DFT results

According to HSE, BeZn₃Al₄Sb₄Te₄ (space group #160) (wavelength: 248) has a refractive index at 248 nm on HSE06's bands of 3.01 and a birefringence at 248 nm on HSE06's bands of 0.023.

According to HSE, BaHfS₃ (space group #62) (wavelength: 248) has a refractive index at 248 nm on HSE06's bands of 2.31 and a birefringence at 248 nm on HSE06's bands of 0.111.